Simulation summary

formula & space group & experiment & method & result \\
\hline
Mo$_{5}$O$_{14}$Cl$_{2}$ & Cm & - & r2SCAN & calculated direct gap E$_{g}$^dir 1.93 eV \\
2H-LiNbSe2 & P63/mmc & - & HSE06 & calculated direct gap E$_{g}$^dir 1.70 eV \\
Na$_{7}$LiGe$_{2}$O$_{8}$ & P1 & - & HSE06 & calculated direct gap E$_{g}$^dir 4.86 eV \\
La$_{2}$O(CN$_{2}$)$_{2}$ & C2/c & - & HSE06 & calculated direct gap E$_{g}$^dir 4.75 eV \\
Ba$_{2}$GaTaO$_{6}$ & Cmcm & - & HSE06 & calculated direct gap E$_{g}$^dir 4.55 eV \\
MnO & I$\bar{4}$m2 & MnO (cubic, Fm-3m): density 5.37 g/cm³ (298 K) & r2SCANh & calculated direct gap E$_{g}$^dir 1.59 eV; crystallographic density D$_{x}$ 4.57 g/cm3 \\
AgInGeSe$_{4}$ & I$\bar{4}$ & - & HSE06 & calculated direct gap E$_{g}$^dir 1.88 eV \\
Na$_{3}$GdO$_{3}$ & Pm$\bar{3}$m & - & HSE06 & calculated direct gap E$_{g}$^dir 2.66 eV; crystallographic density D$_{x}$ 4.39 g/cm3 \\